DFT results

crystal, symmetry, functional, result
La6Al2Ge, P-62m, DFT (r2SCAN), magnitude of the Ge quadrupole coupling constant 11.1 MHz; highest-frequency Ge NQR line 1.85 MHz
NdNiGa, Pnma, DFT (r2SCAN), Ni–Ga nearest-neighbor distance 2.47 Å; Nd–Ni nearest-neighbor distance 2.93 Å